compound; symmetry; system; method; remark; result
Sr2InTaO6; #14; -; DFT-r2SCAN; -; magnetic moment per atom 0.00 μB/atom
Ag6VF12; #148; -; DFT-r2SCAN; -; calculated band-gap energy 0.00 eV
Bi3AsTe6; R3m; -; DFT-r2SCAN; -; volume 34.6 Å^3/atom
Cs4Sb2O5; #8; (100) facet; r²SCAN+rVV10; may be polar; surface energy σ 0.35 J m⁻²